First-principles data

Compound; System; Functional; Remark; q for all E_F within the Si band gap [e]
V_Si near the SiO₂/Si(001) interface, model 3; 0.6 Å into Si from interface 2, site bonded to 2 O and 2 Si; DFT (r2SCAN); "one site in one model; shallow levels aren't counted; includes a wider rearrangement of the stack"; 0.00
nitrogen dangling bond (two silicon neighbors) with added fluorine close to the interface between Si₄O₅N₂ and (001) silicon; depth in a-Si₄O₅N₂ = 3.7 Å, relative to interface 2; hybrid DFT (HSE06); "one site in one model; shallow levels aren't counted; a lower structure may be missing"; 0.00
an N dangling bond (backed by two Si) with added H near the interface of Si3N4 on Si(001); 4.1 Å into the amorphous Si3N4 from interface 2; DFT (r2SCAN); "one site in one model; shallow levels aren't counted; a lower structure may be missing"; 0.00
an O vacancy near the interface of HfO2/SiO2 on Si(001); 0.9 Å into the amorphous SiO2 from interface 4, the lower (001) face of Si against SiO2, at a site bonded to 2 Si; DFT (r2SCAN); "one site in one model; shallow levels aren't counted"; 0.00
a Si dangling bond (backed by two Si and one O) with P in place of the Si near the interface of HfO2 on Si(001); 0.6 Å into the Si from interface 2, the lower (001) face of Si against HfO2; TASK; "one site in one model; shallow levels aren't counted"; 0.00